Simulation summary

compound & case & functional & remark & transition level above valence band of amorphous In2O3 (+3/+2) [eV] \\
\hline
Hf_In near the a-HfO$_{2}$/a-In$_{2}$O$_{3}$ interface & 3.0 Å into the amorphous In2O3 from interface 1, at a site bonded to 6 O & TASK & one site in one model; a metastable level in HSE06; the glass itself may hold the carrier; includes a wider rearrangement of the stack; involves a charge at which the stack's own anions bond to each other; not converged with the cell's size & 0.86 \\